With PBEsol, we obtain for BiGe6As [R3m] a density of 7.188 g/cc, an average nearest-neighbor distance ⟨d_NN⟩ of 2.714 Å, a lattice parameter a of 7.674 Å, a c-axis lattice parameter of 9.779 Å and an average nearest-neighbor distance at the 6-coordinate Ge site of 2.801 Å.

With PBEsol, we obtain for MgZn3S4 [P-43m] a volume per atom of 20.0 Å3/atom.

With SevenNet-0 (machine-learned potential), we obtain for VZn3 [P6_3/mmc] a Hill shear modulus of 21.76 GPa, a Young's modulus E in the Hill approximation of 60.64 GPa, an isotropic Poisson ratio (VRH) of 0.393, a longitudinal wave velocity of the polycrystalline aggregate of 4.143 km s⁻¹, a S-wave velocity of the polycrystalline material of 1.738 km s⁻¹ and a Debye temperature from elastic wave velocities of 241.5 K.

With PET-OMat-S (machine-learned potential), we obtain for scheelite-type samarium orthoarsenate a volume per atom of 12.7 Å3/atom.